Relaxed structures from a DFT study of the reaction GeH4(g) → GeH3* + H* (dissociative adsorption; GeH3 goes to the In atom and H to the As atom) at two bonded surface atoms (bare In and bare As) on clean InAs(110)

They can include metastable forms and reference structures, such as a clean host or a free molecule. Learned potentials proposed many of the starting structures, and made any amorphous part.

A slab (As30GeH16In30), relaxed in r2SCAN+rVV10 with the first 24 atoms held:
77
Lattice="12.9031 0 0 0 12.1652 0 0 0 27.5" pbc="T T F"
H 0 1.01 6
H 4.301 1.01 6
H 8.602 1.01 6
H 0 7.093 6
H 4.301 7.093 6
H 8.602 7.093 6
H 2.151 3.679 6.18
H 6.452 3.679 6.18
H 10.753 3.679 6.18
H 2.151 9.761 6.18
H 6.452 9.761 6.18
H 10.753 9.761 6.18
In 0 0 7.429
In 4.301 0 7.429
In 8.602 0 7.429
As 2.151 4.562 7.429
As 6.452 4.562 7.429
As 10.753 4.562 7.429
In 0 6.083 7.429
In 4.301 6.083 7.429
In 8.602 6.083 7.429
As 2.151 10.645 7.429
As 6.452 10.645 7.429
As 10.753 10.645 7.429
In 2.152 2.951 9.537
In 6.452 2.953 9.539
In 10.751 2.951 9.538
In 2.151 9.034 9.537
In 6.452 9.034 9.538
In 10.752 9.034 9.538
As 0 1.429 9.604
As 4.303 1.428 9.604
As 8.601 1.427 9.605
As 0 7.512 9.599
As 4.301 7.509 9.607
As 8.602 7.51 9.606
As 2.152 4.429 11.73
As 6.452 4.432 11.732
As 10.75 4.43 11.731
In 0 5.958 11.699
In 4.3 5.966 11.718
In 8.602 5.967 11.718
As 2.151 10.519 11.727
As 6.453 10.516 11.729
As 10.751 10.517 11.729
In 4.303 12.05 11.715
In 8.602 12.053 11.719
In 12.901 12.052 11.716
As 0.001 7.511 13.826
As 4.299 1.433 13.859
As 8.607 1.434 13.865
As 12.9 1.435 13.861
As 4.299 7.514 13.864
As 8.603 7.515 13.863
In 2.148 2.965 13.966
In 6.452 2.96 13.962
In 10.754 2.974 13.972
In 2.145 9.041 13.95
In 6.451 9.041 13.956
In 10.758 9.04 13.955
In 4.298 5.541 15.564
In 8.604 5.542 15.564
In 0.003 5.597 15.593
In 4.307 11.623 15.551
In 8.602 11.62 15.555
In 12.898 11.625 15.555
As 2.145 4.256 16.277
As 6.451 4.254 16.281
As 10.76 4.268 16.286
As 2.149 10.339 16.269
As 6.452 10.33 16.279
As 10.754 10.329 16.279
H 0.113 7.338 17.165
H 2.23 7.344 18.446
Ge 0.722 7.455 18.58
H 0.294 8.801 19.134
H 0.163 6.306 19.406

A slab (As30GeH16In30), relaxed in r2SCAN+rVV10 with the first 24 atoms held:
77
Lattice="12.9031 0 0 0 12.1652 0 0 0 27.5" pbc="T T F"
H 0 1.01 6
H 4.301 1.01 6
H 8.602 1.01 6
H 0 7.093 6
H 4.301 7.093 6
H 8.602 7.093 6
H 2.151 3.679 6.18
H 6.452 3.679 6.18
H 10.753 3.679 6.18
H 2.151 9.761 6.18
H 6.452 9.761 6.18
H 10.753 9.761 6.18
In 0 0 7.429
In 4.301 0 7.429
In 8.602 0 7.429
As 2.151 4.562 7.429
As 6.452 4.562 7.429
As 10.753 4.562 7.429
In 0 6.083 7.429
In 4.301 6.083 7.429
In 8.602 6.083 7.429
As 2.151 10.645 7.429
As 6.452 10.645 7.429
As 10.753 10.645 7.429
In 2.151 2.94 9.516
In 6.448 2.95 9.536
In 10.753 2.95 9.538
In 2.163 9.033 9.539
In 6.446 9.027 9.532
In 10.745 9.033 9.533
As 4.302 1.421 9.61
As 8.601 1.431 9.602
As 12.902 1.421 9.61
As 0 7.52 9.599
As 4.302 7.497 9.619
As 8.6 7.506 9.609
As 6.456 4.435 11.723
As 10.75 4.435 11.731
As 2.154 4.451 11.677
In 8.6 5.975 11.732
In 12.895 5.968 11.702
As 2.155 10.505 11.741
As 6.462 10.51 11.721
As 10.734 10.523 11.717
In 4.311 12.037 11.722
In 12.9 12.031 11.717
In 8.593 12.069 11.722
In 4.318 5.969 11.755
In 2.161 2.889 13.806
As 0 7.554 13.824
As 4.33 1.417 13.873
As 12.888 1.417 13.864
As 8.56 1.459 13.861
In 10.734 2.947 13.946
As 4.319 7.447 13.919
As 8.591 7.501 13.889
In 6.421 9.032 13.941
In 10.729 9.053 13.939
In 6.419 3.042 13.99
In 2.215 9.025 13.972
In 12.713 5.624 15.53
In 0.004 11.593 15.547
In 8.6 11.634 15.535
In 8.569 5.528 15.603
In 4.313 11.601 15.573
As 2.209 4.599 15.831
In 4.535 6.053 16.168
As 6.445 4.243 16.326
As 10.718 4.211 16.303
As 2.155 10.326 16.288
As 6.471 10.322 16.268
As 10.743 10.332 16.264
H 1.998 3.646 16.987
Ge 3.952 7.332 18.368
H 2.433 7.475 18.497
H 4.562 8.728 18.479
H 4.426 6.521 19.578

A slab (As30GeH16In30), relaxed in r2SCAN+rVV10 with the first 24 atoms held:
77
Lattice="12.9031 0 0 0 12.1652 0 0 0 27.5" pbc="T T F"
H 0 1.01 6
H 4.301 1.01 6
H 8.602 1.01 6
H 0 7.093 6
H 4.301 7.093 6
H 8.602 7.093 6
H 2.151 3.679 6.18
H 6.452 3.679 6.18
H 10.753 3.679 6.18
H 2.151 9.761 6.18
H 6.452 9.761 6.18
H 10.753 9.761 6.18
In 0 0 7.429
In 4.301 0 7.429
In 8.602 0 7.429
As 2.151 4.562 7.429
As 6.452 4.562 7.429
As 10.753 4.562 7.429
In 0 6.083 7.429
In 4.301 6.083 7.429
In 8.602 6.083 7.429
As 2.151 10.645 7.429
As 6.452 10.645 7.429
As 10.753 10.645 7.429
In 2.151 2.94 9.519
In 6.448 2.95 9.534
In 10.753 2.949 9.537
In 2.163 9.033 9.539
In 6.445 9.028 9.532
In 10.747 9.033 9.534
As -0.001 1.422 9.61
As 4.302 1.42 9.611
As 8.6 1.431 9.601
As 0.001 7.519 9.599
As 4.302 7.498 9.619
As 8.6 7.507 9.609
As 6.454 4.433 11.72
As 10.746 4.435 11.728
As 2.154 4.453 11.682
In 8.597 5.975 11.731
In 12.893 5.967 11.7
As 2.155 10.504 11.74
As 6.461 10.512 11.72
As 10.741 10.524 11.717
In 0.002 12.038 11.721
In 4.308 12.038 11.724
In 8.597 12.065 11.718
In 4.318 5.97 11.754
In 2.171 2.907 13.824
As 12.899 7.556 13.82
As 4.325 1.414 13.879
As 8.566 1.45 13.857
As 12.895 1.432 13.865
In 10.733 2.947 13.943
As 4.317 7.447 13.917
As 8.588 7.499 13.891
In 6.419 9.032 13.938
In 10.723 9.053 13.938
In 6.424 3.028 13.978
In 2.21 9.025 13.971
In 12.716 5.63 15.529
In 8.59 11.629 15.537
In 12.893 11.603 15.539
In 8.573 5.52 15.601
In 4.3 11.595 15.578
As 2.224 4.629 15.851
In 4.57 6.053 16.161
As 6.457 4.218 16.311
As 10.726 4.21 16.301
As 2.132 10.328 16.285
As 6.461 10.317 16.269
As 10.737 10.333 16.262
H 2.016 3.675 17.008
H 4.118 8.882 18.224
Ge 4.348 7.383 18.397
H 3.183 6.833 19.226
H 5.619 7.202 19.233

A slab (As30GeH16In30), relaxed in r2SCAN+rVV10 with the first 24 atoms held:
77
Lattice="12.9031 0 0 0 12.1652 0 0 0 27.5" pbc="T T F"
H 0 1.01 6
H 4.301 1.01 6
H 8.602 1.01 6
H 0 7.093 6
H 4.301 7.093 6
H 8.602 7.093 6
H 2.151 3.679 6.18
H 6.452 3.679 6.18
H 10.753 3.679 6.18
H 2.151 9.761 6.18
H 6.452 9.761 6.18
H 10.753 9.761 6.18
In 0 0 7.429
In 4.301 0 7.429
In 8.602 0 7.429
As 2.151 4.562 7.429
As 6.452 4.562 7.429
As 10.753 4.562 7.429
In 0 6.083 7.429
In 4.301 6.083 7.429
In 8.602 6.083 7.429
As 2.151 10.645 7.429
As 6.452 10.645 7.429
As 10.753 10.645 7.429
In 2.153 2.935 9.51
In 6.451 2.951 9.537
In 10.754 2.95 9.538
In 2.163 9.034 9.541
In 6.446 9.029 9.534
In 10.745 9.035 9.536
As 0 1.419 9.611
As 4.305 1.419 9.612
As 8.602 1.43 9.601
As 0.001 7.523 9.598
As 4.303 7.5 9.616
As 8.599 7.507 9.609
As 6.459 4.438 11.721
As 10.75 4.435 11.732
As 2.155 4.47 11.657
In 8.603 5.978 11.734
In 12.89 5.976 11.703
As 2.156 10.496 11.748
As 6.464 10.51 11.724
As 10.742 10.518 11.727
In 0.003 12.029 11.717
In 4.308 12.032 11.722
In 8.599 12.063 11.72
In 4.323 5.979 11.754
In 2.171 2.917 13.777
As 0.007 7.54 13.843
As 0 1.429 13.852
As 4.324 1.426 13.862
As 8.562 1.451 13.858
In 10.735 2.935 13.942
As 4.32 7.445 13.919
As 8.593 7.507 13.893
In 6.423 3.034 13.981
In 2.216 9.023 13.989
In 6.417 9.038 13.951
In 10.738 9.052 13.957
In 12.72 5.591 15.531
In 8.594 11.633 15.543
In 8.571 5.524 15.594
In 0.015 11.627 15.559
In 4.3 11.63 15.582
As 2.216 4.554 15.867
In 4.543 6.02 16.144
As 6.454 4.224 16.32
As 10.711 4.196 16.303
As 2.153 10.334 16.298
As 6.456 10.336 16.275
As 10.752 10.354 16.27
H 0.703 2.065 17.335
H 3.177 1.893 17.402
H 4.253 6.997 17.546
Ge 1.996 2.858 17.552
H 2.005 3.464 18.949
